First-principles data

Zr₂CoPtCu₂Ga₂ in P4̄m2; DFT-PBEsol (remark: doubtful: the cell is unstable against strain in DFT); elastic stiffness coefficient c11 183.0 GPa; elastic stiffness coefficient c12 154.3 GPa; elastic stiffness coefficient c13 158.8 GPa; elastic stiffness coefficient c33 182.0 GPa; elastic stiffness coefficient c44 -15.47 GPa
Li₂TaBiSe₆ in R3̄; PET-OMat-S (machine-learned potential); elastic stiffness coefficient c11 45.18 GPa; elastic stiffness coefficient c12 20.99 GPa; elastic stiffness coefficient c13 34.98 GPa; elastic stiffness coefficient c33 63.64 GPa; elastic stiffness coefficient c44 -3.87 GPa
Ge₃Si₄C₃ in R3m; PET-MAD-S 1.6 (machine-learned potential); elastic stiffness coefficient c11 134.5 GPa; elastic stiffness coefficient c12 25.60 GPa; elastic stiffness coefficient c13 -14.10 GPa; elastic stiffness coefficient c33 71.54 GPa; elastic stiffness coefficient c44 -22.31 GPa
Ta₆CuP₂ in P6̄2m; DFT-PBEsol (remark: doubtful: the cell is unstable against strain in DFT); elastic stiffness coefficient c11 259.3 GPa; elastic stiffness coefficient c12 279.0 GPa; elastic stiffness coefficient c13 168.5 GPa; elastic stiffness coefficient c33 317.6 GPa; elastic stiffness coefficient c44 104.5 GPa
SrAu4As4 in I4/m; PET-MAD-S 1.6 (machine-learned potential); elastic stiffness coefficient c11 103.7 GPa; elastic stiffness coefficient c12 45.92 GPa; elastic stiffness coefficient c13 44.90 GPa; elastic stiffness coefficient c33 136.7 GPa; elastic stiffness coefficient c44 13.00 GPa
GdOH in R3̄m, at the lattice parameters of AcOH; GAM; elastic stiffness coefficient c11 48.19 GPa; elastic stiffness coefficient c12 3.04 GPa; elastic stiffness coefficient c13 -11.76 GPa; elastic stiffness coefficient c33 -51.73 GPa; elastic stiffness coefficient c44 28.16 GPa; highest spin magnetic moment among all atomic sites 6.718 μB
Al₇N₂P₂Sb₃ in R3m; PET-OMat-S (machine-learned potential); elastic stiffness coefficient c11 -138.6 GPa; elastic stiffness coefficient c12 258.4 GPa; elastic stiffness coefficient c13 54.98 GPa; elastic stiffness coefficient c33 150.8 GPa; elastic stiffness coefficient c44 8.82 GPa
LaP2 in Fm-3m; DFT-PBEsol (remark: doubtful: the cell is unstable against strain in DFT); elastic stiffness coefficient c11 -19.98 GPa; elastic stiffness coefficient c12 99.93 GPa; elastic stiffness coefficient c44 23.24 GPa
FeRuAu₂O₈ in I4̄; SevenNet-0 (machine-learned potential) (remark: doubtful: it relaxed to a cell whose proportions differ from the given one's by over 8%); elastic stiffness coefficient c11 147.3 GPa; elastic stiffness coefficient c12 188.6 GPa; elastic stiffness coefficient c13 109.2 GPa; elastic stiffness coefficient c33 207.5 GPa; elastic stiffness coefficient c44 -10.29 GPa
NiHgC₆N₆ in Fm3̄m, at the lattice parameters of NiZnC₆N₆; DFT-r2SCAN; elastic stiffness coefficient c11 168.2 GPa; elastic stiffness coefficient c12 64.34 GPa; elastic stiffness coefficient c44 -9.54 GPa
NbPdAg in I4mm; DFT-r2SCAN (remark: doubtful: the cell is unstable against strain in DFT); elastic stiffness coefficient c11 170.1 GPa; elastic stiffness coefficient c12 220.5 GPa; elastic stiffness coefficient c13 142.9 GPa; elastic stiffness coefficient c33 258.5 GPa; elastic stiffness coefficient c44 76.89 GPa
Y₂O in P3̄m1, at the lattice parameters of Sc₂O; SevenNet-l3i5 (machine-learned potential); elastic stiffness coefficient c11 170.4 GPa; elastic stiffness coefficient c12 76.12 GPa; elastic stiffness coefficient c13 125.2 GPa; elastic stiffness coefficient c33 88.14 GPa; elastic stiffness coefficient c44 25.76 GPa